Simulation summary

When Co7Ni3 (Amm2) is calculated with DFT (r2SCAN), the shear modulus of elasticity is 104 GPa and the Young's modulus is 269 GPa.
We ran DFT (r2SCAN) on barium tin oxide (Ba$_2$Sn$_3$O$_8$) (C2/m) and found that its shear modulus of elasticity is 37 GPa and its Young's modulus is 100 GPa.
When Sn2Ge2O7 (C2) is calculated with DFT (r2SCAN), the shear modulus of elasticity is 55 GPa and the Young's modulus is 138 GPa.
We ran r2SCAN+U+rVV10 on manganese platinum oxide (Mn$_3$PtO$_8$) (R$\bar{3}$m) and found that its shear modulus of elasticity is 51 GPa and its Young's modulus is 125 GPa.
When yttrium mercury oxide (Y$_2$HgO$_4$) (C2/m) is calculated with DFT (r2SCAN), the shear modulus of elasticity is 53 GPa and the Young's modulus is 138 GPa.
When calcium palladium germanide (Ca$_2$Pd$_3$Ge) (R$\bar{3}$m) is calculated with DFT (r2SCAN), the shear modulus of elasticity is 36 GPa and the Young's modulus is 97 GPa.
We ran DFT (r2SCAN) on cerium cobalt silicide (Ce$_3$Co$_2$Si$_4$) (C2/m) and found that its shear modulus of elasticity is 63 GPa and its Young's modulus is 152 GPa.
We ran DFT (r2SCAN) on yttrium rhodium silicide (YRhSi) (Pnma) and found that its shear modulus of elasticity is 67 GPa and its Young's modulus is 171 GPa.
We ran DFT (r2SCAN) on titanium copper silicide (Ti$_2$CuSi$_4$) (Cmcm) and found that its shear modulus of elasticity is 109 GPa and its Young's modulus is 259 GPa.
We ran DFT-PBEsol on magnesium titanium nitride (MgTiN$_2$) (R$\bar{3}$m) and found that its shear modulus of elasticity is 164 GPa and its Young's modulus is 392 GPa.
When TiWRe$_2$ intermetallic (Fm$\bar{3}$m) is calculated with DFT (LDA), the shear modulus of elasticity is 158 GPa and the Young's modulus is 407 GPa.
We ran DFT (r2SCAN) on Rh2SnAs (P21/c) and found that its shear modulus of elasticity is 71 GPa and its Young's modulus is 185 GPa.
We ran r2SCAN+rVV10 on BaPd$_4$Bi$_{12}$ intermetallic (Im$\bar{3}$) and found that its shear modulus of elasticity is 19 GPa and its Young's modulus is 51 GPa.
When antiperovskite manganese nickel nitride (Pm$\bar{3}$m) is calculated with DFT (r2SCAN), the shear modulus of elasticity is 85 GPa and the Young's modulus is 212 GPa.
We ran r2SCAN+rVV10 on yttrium zinc carbide (Y$_3$ZnC$_3$) (Pmma) and found that its shear modulus of elasticity is 52 GPa and its Young's modulus is 128 GPa.
We ran DFT (r2SCAN) on Ti$_4$ON$_3$ (Pm$\bar{3}$m) and found that its shear modulus of elasticity is 177 GPa and its Young's modulus is 440 GPa.
When potassium indium telluride (KInTe$_2$) (I4/mcm) is calculated with r2SCAN+rVV10, the shear modulus of elasticity is 14 GPa and the Young's modulus is 34 GPa.
We ran DFT (r2SCAN) on silver copper zirconium telluride (AgCuZrTe$_3$) (C2/m) and found that its shear modulus of elasticity is 20 GPa and its Young's modulus is 51 GPa.
When Ba$_{24}$Cr$_7$O$_{44}$(SO$_4$) (Cm) is calculated with DFT (r2SCAN), the shear modulus of elasticity is 15 GPa and the Young's modulus is 40 GPa.
We ran DFT (r2SCAN) on VMnSb2 (P-3m1) and found that its shear modulus of elasticity is 38 GPa and its Young's modulus is 97 GPa.
We ran r2SCAN+U+rVV10 on thallium iron molybdenum oxide (TlFeMo$_2$O$_8$) (Pnma) and found that its shear modulus of elasticity is 28 GPa and its Young's modulus is 61 GPa.
We ran DFT (r2SCAN) on ZrSi2O6 (C2/c) and found that its shear modulus of elasticity is 52 GPa and its Young's modulus is 130 GPa.
When Ru2Ge3 (Pbcn) is calculated with DFT (LDA), the shear modulus of elasticity is 107 GPa and the Young's modulus is 273 GPa.
We ran DFT (r2SCAN) on manganese cobalt silicide (Mn$_5$Co$_6$Si) (Immm) and found that its shear modulus of elasticity is 128 GPa and its Young's modulus is 321 GPa.